DFT results

With r²SCAN+rVV10, we obtain for monolayer Sb2Te3/Ag (110) an unrelaxed work of adhesion of 0.900 J/m2, a monolayer–substrate separation of 2.36 angstrom, a work function Φ of the contact of 4.20 eV and a ΔE_vac on adding the sheet of 0.0130 eV.